Computed values

When HCl on the siloxane-terminated α-quartz SiO$_2$(0001) surface (coverage 0.70 per nm², intact) is calculated with HSE06-D3//r2SCAN+rVV10 (remark: not checked against measurements), the ΔE$_{ads}$ (negative means binding) is -0.24 eV.